Calculated properties

At the transition-state theory on CCSD(T)//PBE0-D3(BJ) level, the gas-phase reaction AlMe2(NHtBu) → AlMe2(NH2) + Me2C=CH2 (remark: not checked against measurements) shows a log10 of the high-pressure-limit rate constant in s⁻¹ at 200 °C of -20.4, a log10 of the high-pressure-limit rate constant in s⁻¹ at 300 °C of -14.4 and a log10 of the high-pressure-limit rate constant in s⁻¹ at 400 °C of -10.2.